crystal & symmetry & theory & remark & ΔE relative to P$\bar{3}$m1 [meV atom⁻¹] \\
\hline
cesium potassium bromide (CsK$_2$Br$_3$) & Immm & rSCAN & doubtful: it includes the strain energy of another functional's geometry & 10.31 \\
barium silicide (BaSi$_2$) & C2/m & PET-OMAD-S (machine-learned potential) & - & 38.87 \\
La2O3 & R-3c & r2SCAN & - & 50.62 \\